Calculated properties

Crystal & Space group & Case & Functional & Remark & Result \\
\hline
BN & F-43m & Y migration by the vacancy mechanism, path: the lowest for long-range travel, on B's site, paired with a vacancy of B, charge -3 & r2SCAN & not checked against measurements & lowest principal value of the saddle's elastic dipole less the ground state's orientation average (positive if it expands the crystal) -24.0 eV; middle principal value of the saddle's elastic dipole less the ground state's orientation average (positive if it expands the crystal) 5.0 eV; highest principal value of the saddle's elastic dipole less the ground state's orientation average (positive if it expands the crystal) 26.0 eV \\
a C dangling bond (backed by three Si, a C adatom over a second-layer C) near the interface of SiO2 on the polar faces of 4H-SiC (model 2) & - & 0.5 Å into the amorphous SiO2 from interface 1, the Si face, (0001), of 4H-SiC against SiO2, total charge 0, reaction: C• + H2 → C-H + H & r2SCAN+rVV10 & one path at one site in one model; the released atom ends up bonded, not free; the same calculation in HSE06 missed its lab check & forward barrier 0.24 eV; reverse barrier 2.88 eV; reaction energy (final less initial state) -2.63 eV \\
gas-phase ligand-exchange reaction Ga(C2H5)3 + GeH4 → GaH(C2H5)2 + GeH3CH2CH3 & - & - & transition-state theory with Eckart tunneling on ωB97M-V//ωB97X-D3(BJ) & not checked against measurements & log10 of the rate constant in cm³ molecule⁻¹ s⁻¹ (100 °C, high-pressure limit) -32.8; log10 of the rate constant in cm³ molecule⁻¹ s⁻¹ (200 °C, high-pressure limit) -28.8; log10 of the rate constant in cm³ molecule⁻¹ s⁻¹ (300 °C, high-pressure limit) -26.2; log10 of the rate constant in cm³ molecule⁻¹ s⁻¹ (400 °C, high-pressure limit) -24.3 \\
clean rutile TiO2 (110) surface & - & ordered monolayer of the carboxylic acid C9H18O2 (R-COOH → RCOO* + H*, R = octyl, H* on a surface anion) & BEEF-vdW on rev-vdW-DF2 geometries & not checked against measurements; sensitive to the slab's thickness; a small difference, which magnifies errors; at one density or more, not every molecule is bonded to the surface; at one density or more, protons moved, so the layer isn't quite the equation's product & reaction energy per added molecule (on going from 3.49 to 5.23 per nm², negative if favourable) -0.9 eV \\